Simulation summary

GGA-PBEsol gives TaNb5 [F-43m] a density of electronic states g(E) within roughly 0.4 eV on either side of the Fermi level of 0.966 states/eV per atom and an alloy formation energy referenced to the Fd-3m phases of niobium and tantalum of -17.93 meV atom⁻¹.

r²SCAN gives Al substituting for Ni in Ru2NiB2 [P4/mbm] (1 in 8) an energy of substitution of -0.38 eV.

rev-vdW-DF2 predicts that BiSbP2Te6 [Cm, #8] has a volume per atom of 30.5 Å³ per atom.

HISS predicts that SnGe11 [P31m, #157] has a calculated largest energy gap near the Fermi level of 0.720 eV and a calculated E_gap (HOMO-LUMO) of 0.720 eV.

HSE gives CdBiS2Cl [C2/m, #12] an a-axis lattice constant of 12.95 Å, a unit-cell parameter b of 3.976 Å and a unit-cell parameter c of 9.555 Å.

r²SCAN gives TiNbAl2 [P4/mmm, #123] an a-axis lattice constant of 3.990 Å and a unit-cell parameter c of 4.091 Å.

r2SCAN+D3(BJ) predicts that the (010) face of ordered Ga0.5Al0.5As0.5Sb0.5 [Cm, #8] (8.0-Å-thick slab) has a work function Φ of 4.66 eV.

r²SCAN gives ordered Mo0.5W0.5Pt2Si3 [Pm, #6] an E_form of -0.60 eV atom⁻¹.

PBE0 predicts that Cs2AgBi [Cmcm, #63] has a calculated energy band gap of 1.92 eV.

r2SCAN+D3(BJ)-ATM predicts that a neutral Sr vacancy in SrPdF6 [R-3] (32-atom cell) has a total spin magnetic moment of the cell of 2 μ_B and a maximum spin magnetic moment on a single atom of 0.264 μ_B.

mBEEF predicts that RbLi2AcBiSb [C2/m] has a mh* (harmonic average over directions) of 0.276 m_0.

HSE gives the neutral Ti vacancy (15-fold site) in Ti10ZnSb5 [C2, #5] (32-atom supercell, elemental reference states) (remark: doubtful: it includes the strain energy of another functional's geometry) an E_form of 1.87 eV.

HISS predicts that a Pt atom occupying an Au lattice site in AuPO4 [C2/c, #15] (1 of 6 replaced) has a calculated largest energy gap near the Fermi level of 2.930 eV, a calculated E_gap (HOMO-LUMO) of 2.930 eV, a total spin magnetic moment of the cell of 1 μ_B and a maximum spin magnetic moment on a single atom of 0.603 μ_B.

HLE17 gives a Sn atom occupying a Ga lattice site in NiGaAlO4 [Imma, #74] (1 of 4 replaced) (remark: not the ground state; doubtful) a calculated largest energy gap near the Fermi level of 1.022 eV.

HSE predicts that MnVSn2Se8 [P-1, #2] (remark: not the ground state) has a calculated energy band gap of 0.00 eV.

r²SCAN predicts that the (010) face of Al3B2P4As [Cm, #8] (7.1-Å-thick slab) (remark: doubtful: the cell isn't fully relaxed) has an E_vac − E_CBM of 4.40 eV.